Computed values

crystal  system  method  remark  result
Ge(111), with one H on each top Ge atom  etch step (*Ge)SiI3 + HF(g) → *GeH + SiI3F(g) (HF breaking the last Si-Ge back bond), 1.25 nm² cell  transition-state theory on r2SCAN+rVV10  this method missed its lab check on barriers; a lower path may exist  log₁₀[r(1 Torr, 25 °C)/s⁻¹] for reaction from the gas phase (r per free site) -23.1; log₁₀[r(1 Torr, 250 °C)/s⁻¹] for reaction from the gas phase (r per free site) -12.0; log₁₀[r(1 Torr, 600 °C)/s⁻¹] for reaction from the gas phase (r per free site) -5.9; log10 k (k in s⁻¹, reaction from the adsorbed state, 25 °C) -18.1; log10 k (k in s⁻¹, reaction from the adsorbed state, 250 °C) -5.4
low-cristobalite SiO2(101) carrying 4.9 single (Q³) SiOH groups per 100 Å²  reaction O-Al(iBu)2* + NH3 → O-Al(iBu)(NH2)* + isobutane (co-reactant's ligand exchange; following O-H* + Al(iBu)3 → O-Al(iBu)2* + isobutane; the grafted Al is bonded to one O and one OH of the surface), simulation box cross-sectional area: 1.63 nm2  transition-state theory on RPBE//r2SCAN+rVV10  r2SCAN+rVV10 missed its lab check on barriers; a barrierless path may exist  log10 of the pseudo-first-order rate constant (s⁻¹) for reaction of a free site with the gas at 1 Torr and 200 °C 0.2; log10 of the pseudo-first-order rate constant (s⁻¹) for reaction of a free site with the gas at 1 Torr and 300 °C 0.5; log10 of the pseudo-first-order rate constant (s⁻¹) for reaction of a free site with the gas at 1 Torr and 400 °C 0.8; base-10 logarithm of the forward reaction rate constant (s⁻¹) from the adsorbed complex at 100 °C 1.9; base-10 logarithm of the forward reaction rate constant (s⁻¹) from the adsorbed complex at 200 °C 4.1; base-10 logarithm of the forward reaction rate constant (s⁻¹) from the adsorbed complex at 300 °C 5.6
Si(100)-(2×1), with one H on each dimer atom  etch step (*Si)2SiI2 + HI(g) → (*Si)SiI3 + *SiH (HI breaking the Si-Si back bond; once the site has reacted with 1 HI), 1.18 nm² cell  transition-state theory on RPBE//r2SCAN+rVV10  r2SCAN+rVV10 missed its lab check on barriers  log₁₀[r(1 Torr, 25 °C)/s⁻¹] for reaction from the gas phase (r per free site) -26.1; log₁₀[r(1 Torr, 250 °C)/s⁻¹] for reaction from the gas phase (r per free site) -13.6; log₁₀[r(1 Torr, 600 °C)/s⁻¹] for reaction from the gas phase (r per free site) -6.9
β-Si3N4(0001) surface with 6.0 NH2/nm² and 6.0 NH/nm²  reaction N-H* + AlHMe2 → N-AlMe2* + H2 (first ligand exchange), simulation box cross-sectional area: 1.50 nm2  transition-state theory on r2SCAN+rVV10  this method missed its lab check on barriers  log10 of the pseudo-first-order rate constant (s⁻¹) for reaction of a free site with the gas at 1 Torr and 400 °C 3.5; base-10 logarithm of the forward reaction rate constant (s⁻¹) from the adsorbed complex at 100 °C -0.9; base-10 logarithm of the forward reaction rate constant (s⁻¹) from the adsorbed complex at 200 °C 2.0; base-10 logarithm of the forward reaction rate constant (s⁻¹) from the adsorbed complex at 300 °C 3.9; base-10 logarithm of the forward reaction rate constant (s⁻¹) from the adsorbed complex at 400 °C 5.2